Calculated properties

crystal; space group; method; result
monoclinic Pd6AuBi3; C2/m; r2SCAN meta-GGA; computed band-gap energy (incl. SOC) 0.00 eV
trigonal TaNiAs2; P-3m1; r2SCAN meta-GGA; volume 16 Å³ per atom